Computed values

initially bare Mo(100), then modified (added S: 7.6 per nm²), recoil ejection of MoS from the surface, kick along the outward normal to the group MoS as a whole with ligands that it shared with its neighbours, which has 9 Mo-Mo, 3 Mo-S and 4 S-Mo bonds to the surface and whose Mo lies 1.25 Å below the highest atom, 0.79 nm² cell at 0 K, one trajectory after a recoil of 10.25 eV by r2SCAN molecular dynamics → highest force resisting detachment of MoS from the surface 5.12 eV/Å, height gain of the MoS at peak restoring force 0.810 angstrom, polar emission angle of MoS on clearing the surface 0 °, translational kinetic energy of MoS parallel to the surface at the moment of escape 0.00 eV, internal (rotational + vibrational) kinetic energy of the ejected MoS as it comes clear 0.23 eV, instantaneous kinetic energy of the substrate atoms as the MoS breaks clear 1.04 eV